Simulation summary

r2SCAN gives monoclinic Cd3ZnS4 (space group Pm, monoclinic) (on the lattice of Cd3ZnSe4) a theoretical VBM–CBM gap of 1.38 eV.

HSE06 gives monoclinic CdSnCu2S4 (space group C2, monoclinic) a theoretical VBM–CBM gap of 0.00 eV. In the lab, CdSnCu2S4 (tetragonal, I-42m) shows a band gap of 1.38 eV.